{"compound": "VGaO₄", "space_group": "I4̄, no. 82", "method": "LDA", "remark": "doubtful", "harmonic average of the effective mass of holes over crystal directions [m_e]": 4.396}
{"compound": "RbH₂I", "space_group": "Pmmn, no. 59", "method": "SCAN+rVV10", "remark": "doubtful", "harmonic average of the effective mass of holes over crystal directions [m_e]": 1.811}